With DFT (PBEsol), we obtain for the (1 0 0) surface of Ti$_2$TaAl$_9$ [C2/m] (thickness t = 6.8 Å) a workfunction of 4.38 eV. Calculations on the (1 0 0) surface of IrPd$_3$ [I4/mmm] (thickness t = 5.8 Å) with r2SCAN meta-GGA yield a workfunction of 5.18 eV. With r2SCAN meta-GGA, we obtain for Sb replacing Sn in a sheet of SnGeSe$_4$ (1/4 substitution) a workfunction of 5.57 eV. Calculations on the (11-20) surface of Y$_2$TeS [R3m] (thickness t = 4.0 Å) with r2SCAN+rVV10 yield a workfunction of 3.44 eV. Calculations on Y replacing Hf in a sheet of HfTeSe$_4$ (Y doping level: 16.7%) with TASK (remark: doubtful) yield a workfunction of 6.07 eV. With DFT (PBEsol), we obtain for the (001) surface of Y5Fe2 [C2/c] (10.3 Å film) a workfunction of 3.31 eV. Calculations on the (0 1 0) surface of Sb$_4$Se$_3$Te$_3$ [Immm] (thickness t = 9.1 Å) with HSE06 hybrid DFT yield a workfunction of 4.31 eV. With HSE06 hybrid DFT, we obtain for the (1 1 0) surface of Zr$_2$MnCu [P4/mmm] (thickness t = 6.8 Å) a workfunction of 3.96 eV.